Calculated properties

cubic BSb, (110) face, 3.7 Å slab
functional: vdW-DF-cx
ionization potential: 4.96 eV

Si3H, neutral hydrogen vacancy in a sheet, 32-site supercell
functional: LDA
ionization potential: 4.75 eV

In2GaSb3 (I-4m2), (100) surface, 9.2 Å film
functional: LDA
ionization potential: 4.74 eV

ordered Mg0.5Zn0.5O (P3m1, no. 156), (11-20) face, 9.9 Å slab
functional: LDA
ionization potential: 6.08 eV